Calculated properties

| Compound | Space group | Method | Potential of zero charge [V] | Double layer's capacitance [μF/cm²] |
|---|---|---|---|---|
| tetragonal PdNiH | P4/mmm | RPBE | 0.24 | 14.8 |